Al3Zr11CsSb2 (P4/mmm) | r2SCAN | mean atomic volume 25 Å^3/atom
BaBe2As2 (I4/mmm) | r2SCAN | magnetization M 0.0 μB per atom
W2Ti3C4N (R-3m) | r2SCAN (remark: with spin-orbit coupling) | formation energy ΔEcp relative to the most competing phases 31 meV/atom
Cu6La9Sr2BaN12 (Amm2) | r2SCAN | mean atomic volume 18 Å^3/atom
CdAl8B14 (P-6m2) | r2SCAN | bulk elastic modulus 150 GPa
Ce3ThO8 (Pm-3m) | r2SCAN | bulk elastic modulus 192 GPa
CaCdAsO5H (P212121) | HSE06 | calculated min. direct gap 4.41 eV
Li7O2F3 (I4/mmm) | HSE06 | calculated band gap 6.4 eV
PdO2 (C2/m) | r2SCAN | enthalpy of formation -0.4 eV atom⁻¹
Ti3Os4Ge (Im-3m), (310) surface | r2SCAN | E_surf 3.2 J/m^2
RhPt2PdSe4I2F2 (Pm) | rev-vdW-DF2 | mean atomic volume 23 Å^3/atom
TiSi7C8 (F-43m) | r2SCAN+rVV10 | mean atomic volume 11 Å^3/atom
Bi6RhThO8(NO3)8 (Cm), (100) surface | r2SCAN+rVV10 (remark: perhaps lowered by a distortion) | E_surf 0.3 J/m^2
Ba7ZnIr8F48 (P1) | r2SCAN | mean atomic volume 14 Å^3/atom
orthorhombic CoSe2 (Pnnm), (120) surface, slab: large | the study of adsorption in BEEF-vdW (on RPBE's structures) | σ_BEEF-vdW(ΔE_ads(O)) 0.16 eV | BEEF-vdW ensemble standard deviation of the OOH adsorption energy 0.30 eV | Bayesian error estimate (BEEF-vdW) for the difference in oxygen and OOH adsorption energies 0.21 eV
Sn3MnO8(110) (Pmmm) | r2SCAN+rVV10 | E_surf 1.8 J/m^2